In2Ga2AsSb3 (P3m1), Se substituting for As, 1 in 4 by PBEsol (remark: doubtful) -> net spin moment of the cell 0.443 μB, largest spin moment on one atom 0.039 μB
tetragonal CuBa2TeO6 (I4/mmm), Se_{Te} center, 1 in 4 by TM (remark: doubtful: it includes the strain energy of another functional's geometry) -> substitution energy 2.60 eV
tetragonal MgCa2Ba (110) surface (P4mm), 5.8 Å film by r²SCAN -> surface energy 0.44 J/m²
trigonal Pt2RhMg3 (10-10) surface (P-3m1), 7.6 Å film by optB88-vdW -> work function 4.21 eV
rocksalt lithium iodide, S_{I} center, 1 in 27 by PBEsol -> substitution energy 2.05 eV
tetragonal AuNb2Ta3 (P4/mmm), V_{Au} (q = 0) center, 24-atom cell, from the pure elements by TPSS (remark: doubtful: it includes the strain energy of another functional's geometry) -> formation energy 2.52 eV
Nb3VN4 (P3m1) by HISS -> density of states within about 0.4 eV of the Fermi level 0.223 states/eV per atom
Zn2RuSi, thin (10-10)-oriented layer, about 10 Å thick (on the ordered crystal's own axes) by LDA -> work function 4.20 eV
VSnO2 (R-3m), In substituting for Sn, 1 in 7 by r²SCAN (remark: doubtful: the cells may differ in a second way, such as a distortion that only some of them made, so their differences needn't come from the stated change) -> substitution energy -0.71 eV
Ba2Au3Si (Pmm2) by TM -> density of states within about 0.4 eV of the Fermi level 0.574 states/eV per atom
triclinic SnPbS2 (P1) by PBEsol -> computed gap between filled and empty levels 0.000 eV
cubic InPdPtY (F-43m) by HSEsol -> computed band gap 0.00 eV